Calculated properties

With DFT-LDA, we obtain for CaNTe₃ in R3̄ a mean density of states in a window of roughly ±0.2 eV centred on E_F of 0.258 states/eV per atom.
With DFT (r2SCAN), we obtain for Bi2RuFeO6 in R3 (+2.4% biaxial strain in the (0001) plane) (remark: not the ground state) a mean density of states in a window of roughly ±0.2 eV centred on E_F of 0.636 states/eV per atom, a spin polarisation in the vicinity of the Fermi level of 0.10 % and a highest spin moment of any atom of 3.740 μB.
Calculations on PdCoO₂ delafossite (-1.5% uniaxial strain along [11-20]) with DFT (PBEsol) (remark: doubtful) yield a mean density of states in a window of roughly ±0.2 eV centred on E_F of 0.176 states/eV per atom.
Calculations on CoNi₃Ge₂Si₂ in Pm (+4.5% biaxial strain in the (001) plane, other dimensions held) with DFT (PBEsol) yield a mean density of states in a window of roughly ±0.2 eV centred on E_F of 0.334 states/eV per atom, an elastic strain energy of 56.75 meV atom⁻¹ and an average of the two in-plane principal stresses (tension taken as positive) of 14.57 GPa.
Calculations on Th₃Ge₂ in P4/mbm (-0.75% biaxial strain in the (001) plane) with DFT (r2SCAN) yield a mean density of states in a window of roughly ±0.2 eV centred on E_F of 0.832 states/eV per atom, an elastic strain energy of 1.272 meV atom⁻¹ and an average of the two in-plane principal stresses (tension taken as positive) of -1.082 GPa.
With r2SCAN+rVV10, we obtain for GeSi₄C₅ in R3m a mean density of states in a window of roughly ±0.2 eV centred on E_F of 0.156 states/eV per atom.
With MS2, we obtain for a 2D form of CuO (on the lattice of SnO) a mean density of states in a window of roughly ±0.2 eV centred on E_F of 0.407 states/eV per atom.
Calculations on PdNiSi₂ in Pmn2₁ (+1.8% shear strain between [001] and [100]) with PW91 yield a mean density of states in a window of roughly ±0.2 eV centred on E_F of 0.308 states/eV per atom.
With DFT (PBE), we obtain for Ba2NbPbO6 in Amm2 (remark: doubtful) a mean density of states in a window of roughly ±0.2 eV centred on E_F of 0.058 states/eV per atom.
With DFT-LDA, we obtain for Hf2CoPtSi4 in Pm (+3% biaxial strain in the (001) plane) a mean density of states in a window of roughly ±0.2 eV centred on E_F of 0.443 states/eV per atom, an elastic strain energy of 16.19 meV atom⁻¹ and an average of the two in-plane principal stresses (tension taken as positive) of 5.404 GPa.
Calculations on Zr₃CN in R3̄ (+1.6% uniaxial strain along [0001], other dimensions held) with DFT (PBE) yield a mean density of states in a window of roughly ±0.2 eV centred on E_F of 0.721 states/eV per atom.
Calculations on ZrSi₃C₂Ge₂ in P3m1 with TPSS yield a mean density of states in a window of roughly ±0.2 eV centred on E_F of 0.365 states/eV per atom.
Calculations on HfNb₂VC₄ in R3m with LAK yield a mean density of states in a window of roughly ±0.2 eV centred on E_F of 0.385 states/eV per atom.
Calculations on MoPt in P3̄m1 with PW91 yield a mean density of states in a window of roughly ±0.2 eV centred on E_F of 1.073 states/eV per atom.
With optB88-vdW, we obtain for LaSi in Cmcm a mean density of states in a window of roughly ±0.2 eV centred on E_F of 0.910 states/eV per atom and an average electron speed at the Fermi level of 3.062 10⁵ m/s.
With LAK, we obtain for Sr₂TiNbO₆ in P4/mmm (+2.4% uniaxial strain along [110]) a mean density of states in a window of roughly ±0.2 eV centred on E_F of 0.209 states/eV per atom.